Calculated properties

Formula & Space group & System & Method & E_vac − E_VBM (HSE06) [eV] & Depth of the HSE06 conduction band minimum below the vacuum level [eV] \\
\hline
Mg2AsN3 & Cmc21 & (100) surface & HSE06, as a correction to r²SCAN & 5.12 & 1.02 \\